Calculated properties

Compound, Space group, expt., Functional, ΔH_f [eV per atom]
C14H19N3O3, P-1, -, r2SCAN+rVV10, -0.24
Pt2Cu5Au2, "C2/m, No. 12", -, DFT-r2SCAN, -0.10
TiCoRuZn, P4mm, -, DFT-r2SCAN, -0.34
Ba3Th2PuN6, "C2/m, No. 12", -, DFT-r2SCAN, -1.30
PuReB2, "Pnma, No. 62", -, DFT-r2SCAN, -0.44
Sr2Au4InSn3, "P-4m2, No. 115", -, DFT-r2SCAN, -0.61
Hf2S3, "R-3, No. 148", -, DFT-r2SCAN, -1.72
Y3Pt3Al8, C2/m, -, DFT-r2SCAN, -0.92
Ba11GaSb9, Iba2, -, r2SCAN+rVV10, -1.25
ScBr2Cl, "C2/m, No. 12", -, r2SCAN+rVV10, -2.13
CsKCdCl4, "P21/m, No. 11", -, r2SCAN+rVV10, -1.92
CoAl3, "P42/mnm, No. 136", "CoAl3 (phase not stated): formation enthalpy -36.4 kcal/mol, or -0.395 eV/atom (298 K)", DFT-r2SCAN, -0.33
Co2NiSi, "Fm-3m, No. 225", -, DFT-r2SCAN, -0.25
Hg3SnH4, "P-1, No. 2", -, DFT-r2SCAN, 0.10
Sr2Ca3Pt2, "C2/m, No. 12", -, DFT-r2SCAN, -0.67
HfGe, "Cmcm, No. 63", -, DFT-r2SCAN, -0.67